formula & space group & case & experimental value & functional & result \\
\hline
K$_2$PdF$_5$ & P4/mmm, No. 123 & - & - & r²SCAN+rVV10 & largest atomic moment 0.41 μB; magnetisation 0.00 T; lead of parallel spins over the best other order -41 meV per magnetic atom \\
beta-arsenic telluride & R$\bar{3}$m, No. 166 & - & As2Te3 (C2/m): band gap 1.0 eV (298 K); As2Te3 (amorphous): optical gap 0.83 eV (298 K, from (αħω)^1/2 extrapolation) & HSE06 & theoretical least direct gap 0.57 eV; theoretical band gap with spin-orbit coupling 0.41 eV \\
Co8N & Fm-3m & (111) surface & - & r2SCAN & surface energy 2.01 J/m² \\
Mn2TiSe4 & Cm & - & - & r2SCAN & formation energy -1.05 eV per atom \\
Cu3SbTe4 & I-42m & - & - & r²SCAN+rVV10 & theoretical band gap 0.00 eV \\
In8BiAs7 & F-43m & - & - & r²SCAN+rVV10 & volume 29.2 Å³ per atom \\
PuRhB4 & Cmmm & - & - & r2SCAN & formation energy -0.58 eV per atom \\
Ba(SCN)2 & C2/c & (100) surface & - & r2SCAN & ionization energy 6.54 eV \\
half-Heusler ScAuPb & - & - & - & HSE06 & theoretical band gap 0.20 eV \\
RhSbAs (010) & P2$_1$/c, No. 14 & - & - & r2SCAN & surface energy 1.13 J/m² \\
TiV$_7$ & R$\bar{3}$m, No. 166 & - & - & r2SCAN & density 5.96 g/cm³; energy above competing phases 28 meV/atom; cohesive energy 4.65 eV/atom; states at Fermi level 1.36 per eV per atom \\
forsterite (magnesium orthosilicate) & Pnma, No. 62 & - & bulk modulus 129 GPa & r2SCAN & bulk modulus 132 GPa \\
LiNbO2 & P63/mmc & - & - & HSE06 & formation energy -2.49 eV per atom \\
SnSb$_4$Te & P2/m, No. 10 & - & - & r²SCAN+rVV10 & density 6.90 g/cm³; cohesive energy 2.84 eV/atom; states at Fermi level 0.458 per eV per atom \\
Ba$_2$LaFe$_3$O$_9$ & P$\bar{3}$m1, No. 164 & - & - & r2SCAN & volume 12.1 Å³ per atom \\
Ge$_3$Te$_4$ & R$\bar{3}$m, No. 166 & - & - & r2SCAN & volume 28.0 Å³ per atom \\
AgRhS$_2$ & P2$_1$/m, No. 11 & gap: HSE06, wavelength: 589, thickness: 500 & - & an independent-particle absorption spectrum (r²SCAN, shifted to HSE06's gap) & theoretical height of the onset of absorption above the band gap 0.31 eV; refractive index at 589 nm 4.20; birefringence at 589 nm 0.356 \\
barium ditelluride & I4/mcm, No. 140 & - & - & HSE06 & theoretical least direct gap 1.95 eV \\
orthorhombic YVO$_3$ (121) & - & - & - & r2SCAN & surface energy 1.46 J/m² \\
Pb5Bi2S8 & C2/m & - & - & r²SCAN+rVV10 & theoretical band gap 0.81 eV \\
Mg$_4$HgS$_5$ & R3m, No. 160 & - & - & r2SCAN & volume 23.3 Å³ per atom \\
cubic strontium manganite & - & - & - & r²SCAN+U & magnetic moment 0.00 μB per atom \\
B1 barium telluride & - & - & cohesive energy 707 kJ/mol (heats of formation) & diffusion Monte Carlo on cohesion (with LDA's fixed nodes) & cohesive energy by diffusion Monte Carlo 4.30 eV per atom \\
Sc$_2$WC$_2$ & C2/c, No. 15 & - & - & r2SCAN & bulk modulus 158 GPa \\